* Ca2SrUO6 (No. 148): PBEsol+U+D4 (remark: doubtful) hole mass (harmonic mean over directions) 2.200 m_e
* NaAlS2 (No. 166), lattice fixed to that of AgAlS2: mBJ hole mass (harmonic mean over directions) 0.885 m_e
* KTlI2 (R-3m), at 8 GPa: GLLB-SC hole mass (harmonic mean over directions) 0.591 m_e
* K2CdCl2Br2 (No. 139): TASK (remark: doubtful) hole mass (harmonic mean over directions) 1.861 m_e